HSE06 gives α-LiBi (relaxed using the r2SCAN functional) a ⟨vF⟩ of 16.4 ×10⁵ m/s.

r2SCAN+SOC gives Ge3 La2 Li2 (Cmcm, #63) (crystal structure from r2SCAN, cell edges a, c, b in order of increasing length) a ⟨vF⟩ of 3.95 ×10⁵ m/s.